formula	space group	theory	calculated direct band gap with SOC [eV]
Tl2AcBiS4	P2/m	r²SCAN+rVV10	0.77
Cs3Ag3Sb2	R-3m	r²SCAN+rVV10	1.66
CsRb2LuTe3	C2/m	r²SCAN+rVV10	2.43
KLiTl2Cl8	I-4	r²SCAN+rVV10	2.44
KLiAg2I4	I222	r²SCAN+rVV10	2.67
Na4SnTe4	P212121	r²SCAN+rVV10	1.18
KPbCl3	Cmcm	r²SCAN+rVV10	3.07
Ca2PbSnCl8	P2/m	r²SCAN+rVV10	3.00
Au4BrCl3	Cmm2	r²SCAN+rVV10	1.93
Tl3YAc2Se6	C2/m	r²SCAN+rVV10	1.93
NaAcF4	P4/mmm	r2SCAN meta-GGA	7.18
InTa(PO4)2(SO4)	Cc	r2SCAN meta-GGA	3.86